Computed values

1. Na2SSeSr (space group C2/m, monoclinic): PBEsol+D3(BJ) (remark: doubtful: it includes the strain energy of another functional's geometry) mixing energy relative to SrNa2S2 and SrNa2Se2 in the P-3m1 structure 6.255 meV atom⁻¹